## ScTiZn$_2$ (Fm-3m, no. 225)
r²SCAN results
unscreened Drude plasma frequency ħω_p: 3.18 eV
ħω of the lowest plasmon: 14.15 eV
−Re(ε)/Im(ε) at a wavelength of 633 nm: 0.09
solar-weighted absorptance of an optically thick sample: 48 %
daylight transmittance of a 10 nm film: 33 %
mean ε2 over 800–2500 nm (interband only, no Drude term): 23

## elpasolite Rb$_2$KFeF$_6$
r2SCAN+U shifted to the HSE06 gap results
optical absorption edge at 10 μm⁻¹ (direct transitions only): 6.80 eV
direct absorption coefficient at 589 nm: 0.00 per μm
η$_{max}$ of an ideal 0.5 μm thick solar cell (direct transitions only): 0.0 %

## Mn2FeF6 (P42/mnm)
HSE06 results
calculated E$_g$^dir: 3.55 eV

## Na$_6$AmO$_6$ (R-3, no. 148)
HSE06 results
calculated E$_g$^dir: 2.41 eV

## PtRhO4 (P2/m)
r²SCAN results
density of states at the Fermi level with spin-orbit coupling: 0.39 per eV per atom
atomisation energy per atom including spin-orbit effects: 4.43 eV/atom

## stannite Ag$_2$CdGeSe$_4$ (I-42m, no. 121)
r2SCAN+rVV10 results
elastic stiffness constant C$_{11}$: 64.7 GPa
elastic stiffness constant C$_{12}$: 50.1 GPa
elastic stiffness constant C$_{13}$: 49.8 GPa
elastic stiffness constant C$_{33}$: 69.8 GPa
elastic stiffness constant C$_{44}$: 13.6 GPa
elastic stiffness constant C$_{66}$: 20.7 GPa

## Sr$_3$Ce$_2$ThP$_6$ (C2/m, no. 12)
r2SCAN+rVV10 shifted to the HSE06 gap results
calculated absorption edge offset above E$_g$: 0.39 eV
optical absorption edge at 10 μm⁻¹ (direct transitions only): 1.58 eV
direct absorption coefficient at 589 nm: 52 per μm
η$_{max}$ of an ideal 0.5 μm thick solar cell (direct transitions only): 22.1 %

## NbVIr$_2$ (P4/mmm, no. 123)
r²SCAN results
average atomic basin volume of niobium from Bader analysis: 13.0 Å3
average atomic basin volume of vanadium from Bader analysis: 8.7 Å3
average atomic basin volume of iridium from Bader analysis: 18.7 Å3

## TlV$_2$Cl$_8$ (C2/m, no. 12)
r2SCAN+U+rVV10 results
g(E$_F$): 0.47 per eV per atom

## ordered ZnSe$_{0.75}$S$_{0.25}$ (R3m, no. 160)
r²SCAN results
bulk modulus B$_0$: 68 GPa

## V5CoRu6 (Cmmm)
r²SCAN results
volume: 13.3 A^3/atom

## Nb$_2$CoRu$_5$B$_2$ (P4/mbm, no. 127)
r²SCAN results
plasma energy ħω_p: 3.45 eV
rms electron group velocity at E$_F$: 3.45 ×10⁵ m/s
electrical resistivity times electron MFP: 15.2 ×10⁻¹⁶ Ω m²
smallest principal plasma frequency: 2.38 eV
maximum plasma frequency: 4.94 eV
ρλ product along the best axis: 8.00 ×10⁻¹⁶ Ω m²

## ordered Sr$_{0.5}$Ca$_{0.5}$Al$_2$O$_4$ (Imm2, no. 44)
r²SCAN results
bulk modulus B$_0$: 97 GPa

## Sc8FeGa2 (C2/m)
r²SCAN results
site-projected magnetic moment of Fe: -1.00 μ_B
site-projected magnetic moment of Ga: -0.07 μ_B

## C4H6N2OS (P212121)
r2SCAN+rVV10 results
minimum hydrogen–nitrogen bond distance d$_{min}$: 1.05 Å
minimum carbon–hydrogen bond distance d$_{min}$: 1.08 Å
minimum carbon–nitrogen bond distance d$_{min}$: 1.32 Å
minimum oxygen–sulfur bond distance d$_{min}$: 1.50 Å

## Sr$_2$YFe$_3$O$_8$ (P4/mmm, no. 123)
r2SCAN+U results
bulk modulus divided by modulus of rigidity: 2.03
speed of longitudinal sound waves: 6.82 km/s
transverse sound velocity: 3.72 km/s
Debye-averaged speed of sound: 4.15 km/s
Debye temperature: 532 K
minimum lattice thermal conductivity κ$_{min}$: 1.5 W/m·K

## Lu$_7$Ni$_2$Te$_2$ (Imm2, no. 44)
r²SCAN results
elastic stiffness constant C$_{44}$: 34.0 GPa
elastic stiffness constant C$_{55}$: 37.5 GPa
elastic stiffness constant C$_{66}$: 50.5 GPa

## CaPdIn$_4$ (Cmcm, no. 63)
r²SCAN results
calculated band-gap energy: 0.00 eV

## VCr$_2$Fe (F-43m, no. 216)
r²SCAN results
g(E$_F$): 0.45 per eV per atom

## WCoPt$_{14}$ (P4/mmm, no. 123)
r²SCAN results
magnitude of the Co spin magnetic moment with spin-orbit coupling: 2.32 μ_B

## ZrAuAl (P-62m, no. 189)
r²SCAN results
Zr 4d partial density of states at the Fermi level per eV per Zr atom: 0.57
Au 5d partial density of states at the Fermi level per eV per Au atom: 0.090
Al 3p partial density of states at the Fermi level per eV per Al atom: 0.10

## Fe$_4$Co$_3$ (R-3m, no. 166)
r²SCAN results
ΔH$_f$: -0.17 eV/atom

## Gd$_2$H$_4$Te (R-3m, no. 166)
r²SCAN results
total magnetic moment per atom: 0.00 μB/atom

## MgPd$_2$Al$_2$ (P4/mbm, no. 127)
r²SCAN results
average atomic basin volume of magnesium from Bader analysis: 6.4 Å3
average atomic basin volume of palladium from Bader analysis: 27.2 Å3
average atomic basin volume of aluminum from Bader analysis: 8.6 Å3

## Sc$_4$Ru$_2$PtSn (R-3m, no. 166)
r²SCAN results
density of states at the Fermi level with spin-orbit coupling: 0.38 per eV per atom

## YMnW2O8 (P-1)
r2SCAN+U results
bulk modulus B$_0$: 139 GPa

## K$_6$H$_2$I$_3$Cl (C2/m, no. 12)
r2SCAN+rVV10 results
ΔH$_f$: -1.28 eV/atom

## Ba$_3$Sr$_2$Al$_5$Sn (P-6m2, no. 187)
r²SCAN results
g(E$_F$): 0.41 per eV per atom

## Sr$_4$GaBi (C2/c, no. 15)
r²SCAN results
total magnetic moment per atom: 0.17 μB/atom

## RbCr(C$_2$O$_4$)$_2$·2H$_2$O (C2/m, no. 12)
r2SCAN+U shifted to the HSE06 gap results
n(0): 1.58
optical dielectric constant: 2.49
n(589 nm): 1.60
static electronic birefringence: 0.308
optical anisotropy Δn (589 nm): 0.332
reciprocal dispersive power: 43

## Ga$_2$AlTe$_3$ (C2/m, no. 12)
r2SCAN+rVV10 results
effective hole mass along a direction 5° from the a axis: 0.40 mₑ
hole eff. mass (b direction): 1.3 mₑ
effective mass of holes at 5° to the ab-plane normal: 4.8 mₑ

## CuPd2F11 (Ibam)
r2SCAN+rVV10 results
log-log slope of magnetic moment versus volume: -0.95
bulk modulus (K): 10.8 GPa